Calculated properties

Q: What does PBE0-D3(BJ) on r2SCAN+rVV10 geometries give for the reaction Ge-Se + H2S → Ge-SH + H-Se of one molecule with one Ge-Se bond in GeSe2 glass (at one Ge–Se–Ge linkage of 81°, 2.38 Å breaking bond selected for a low-energy final state, target Ge bonded to 4 Se, leaving Se to 2 Ge) (remark: barely checked against measurements; a learned potential made the glass; probably about 0.2 eV too low, to judge by coupled cluster on molecules)?
A: The transition-state energy (relative to the free gas and the empty glass) is 0.85 eV and the activation barrier (from the molecule's lowest state beside the bond) is 1.35 eV.

Q: What does PBE0-D3(BJ) on r2SCAN+rVV10 geometries give for the reaction Nb-O + H2S → Nb-SH + H-O of one molecule with one Nb-O bond in Nb2O5 glass (single typical site: bond length 1.94 Å, Nb under attack with 7 O neighbors, departing O with 2 Nb neighbors and a bond angle of 166°) (remark: barely checked against measurements; a learned potential made the glass; other bonds change too; probably about 0.2 eV too low, to judge by coupled cluster on molecules; the search is unsure in glasses with a metal; the attacked bond doesn't fully break)?
A: The transition-state energy (relative to the free gas and the empty glass) is 0.71 eV and the activation barrier (from the molecule's lowest state beside the bond) is 0.39 eV.

Task: estimate the r2SCAN+rVV10 result for the reaction Zn-O + NH3 → Zn-NH2 + H-O of one molecule with one Zn-O bond in InGaZnO4 glass (lowest among the bonds of this kind examined) (remark: barely checked against measurements; a learned potential made the glass; probably about 0.2 eV too low, to judge by coupled cluster on molecules; the search is unsure in glasses with a metal; the molecule may have easier ways to react; the attacked bond doesn't fully break; includes a lasting rearrangement of the glass; a higher saddle may lie on the way).
Answer: transition-state energy (relative to the free gas and the empty glass) -0.07 eV

Task: estimate the RPBE//r2SCAN+rVV10 result for the etch step Cl(g) → Cl (on its neighbour Si), with none of the surface's bonds parted (the first reaction of Cl• near the C-Si back bond of (*Si)2(*SiCl)CCl; C in place of the reacting Si atom) on dimer-reconstructed Si(100)-(2×1) surface with each dimer atom capped by one Cl (lateral cell area of 1.18 nm²) (remark: r2SCAN+rVV10 missed its lab check on barriers; another bond may react more easily; its electronic state is in doubt; semilocal DFT tends to lower or remove radicals' barriers; the etchant has already bound at the start; the saddle may be that of another motion; without the halogen atom's spin-orbit coupling).
Answer: transition-state energy (relative to the separated reactants) -0.73 eV

Q: What does rev-vdW-DF2//r2SCAN+rVV10 give for the reaction O-W(NtBu)2(NMe2)* + H → O-W(NtBu)2* + HNMe2 (ligand's removal by a hydrogen atom; following O-H* + W(NtBu)2(NMe2)2 → O-W(NtBu)2(NMe2)* + HNMe2; the grafted W is bonded to one O of the surface) on low-cristobalite SiO2(101) carrying 4.9 single (Q³) SiOH groups per 100 Å² (periodic cell with a 1.63 nm² cross section) (remark: not checked against measurements)?
A: The transition-state energy (relative to the separated reactants) is -0.49 eV, the reverse barrier (from the adsorbed products) is 1.17 eV and the overall barrier (largest rise from any state to a later one, desorption included) is 1.39 eV.

Q: What does r2SCAN on r2SCAN+rVV10 geometries give for the reaction Ta-N + H2 → Ta-H + H-N of one molecule with one Ta-N bond in Ta3N5 glass (a single bond of length 2.2 Å selected for low TS energy, target Ta bound to 6 N, departing N bound to 4 Ta at 96°, 98° and 160° from the bond) (remark: barely checked against measurements; a learned potential made the glass; probably about 0.2 eV too low, to judge by coupled cluster on molecules; the search is unsure in glasses with a metal; the attacked bond doesn't fully break)?
A: The transition-state energy (relative to the free gas and the empty glass) is 0.96 eV and the activation barrier (from the molecule's lowest state beside the bond) is 0.37 eV.

Task: estimate the rev-vdW-DF2 on r2SCAN+rVV10 geometries result for the reaction Ge-Se + HF → Ge-F + H-Se of one molecule with one Ge-Se bond in GeSe glass (one scissile bond of 2.55 Å selected for a low-lying transition state, with 2 Se around the target Ge and 2 Ge around the leaving Se, whose other bond is at 107° to it) (remark: barely checked against measurements; a learned potential made the glass; probably about 0.2 eV too low, to judge by coupled cluster on molecules; the attacked bond doesn't fully break).
Answer: transition-state energy (relative to the free gas and the empty glass) 0.40 eV and activation barrier (from the molecule's lowest state beside the bond) 0.66 eV

Task: estimate the PBE0-D3(BJ) on r2SCAN+rVV10 geometries result for the reaction La-O + H2 → La-H + H-O of one molecule with one La-O bond in amorphous La2O3 (mean over 2 typical bonds) (remark: barely checked against measurements; a learned potential made the glass; probably about 0.2 eV too low, to judge by coupled cluster on molecules; the search is unsure in glasses with a metal; many such bonds gave no path; the molecule may have easier ways to react; at some sites the attacked bond doesn't fully break; the product is barely a minimum; at some sites it includes a lasting rearrangement of the glass).
Answer: transition-state energy (relative to the free gas and the empty glass) 0.76 eV

Task: estimate the rev-vdW-DF2 on r2SCAN+rVV10 geometries result for the reaction Zr-O + H2 → Zr-H + H-O of one molecule with one Zr-O bond in Zr2Al2O7 glass (at one 2 Å bond selected for low product energy, attacked Zr coordinated by 6 O, leaving O by 3 Zr, Zr–O–Zr angles of 103° and 126° to the breaking bond) (remark: barely checked against measurements; a learned potential made the glass; other bonds change too; probably about 0.2 eV too low, to judge by coupled cluster on molecules; the search is unsure in glasses with a metal; the attacked bond doesn't fully break).
Answer: transition-state energy (relative to the free gas and the empty glass) 1.28 eV

Task: estimate the r2SCAN on r2SCAN+rVV10 geometries result for the reaction B-N + H2 → B-H + H-N of one molecule with one B-N bond in non-crystalline sp² BN (at one 1.51 Å bond selected for low transition-state and product energies, attacked B coordinated by 3 N, leaving N by 3 B, B–N–B angles of 105° and 135° to the breaking bond) (remark: barely checked against measurements; the glass is a bond-switching model; probably about 0.2 eV too low, to judge by coupled cluster on molecules).
Answer: transition-state energy (relative to the free gas and the empty glass) 1.11 eV and activation barrier (from the molecule's lowest state beside the bond) 0.91 eV

Q: What does PBE0-D3(BJ) on r2SCAN+rVV10 geometries give for the reaction Te-O + NH3 → Te-NH2 + H-O of one molecule with one Te-O bond in amorphous TeO2 (at one 2.12 Å bond picked for a low product, with the attacked Te bonded to 4 O, and the leaving O to 2 Te at an angle of 141° to the bond) (remark: barely checked against measurements; a learned potential made the glass; probably about 0.2 eV too low, to judge by coupled cluster on molecules; the highest of 2 saddles)?
A: The transition-state energy (relative to the free gas and the empty glass) is 1.13 eV.

Task: estimate the PBE0-D3(BJ) on r2SCAN+rVV10 geometries result for the reaction Si-O + HF → Si-F + H-O of one molecule with one Si-O bond in Na2Si2O5 glass (single typical site: bond length 1.61 Å, Si under attack with 4 O neighbors, departing O with 2 Si neighbors and a bond angle of 162°) (remark: barely checked against measurements; a learned potential made the glass; other bonds change too; probably about 0.2 eV too low, to judge by coupled cluster on molecules; the search is unsure in glasses with a metal; leaves out any barrier to the bond's final parting; a higher saddle may lie on the way).
Answer: transition-state energy (relative to the free gas and the empty glass) 0.95 eV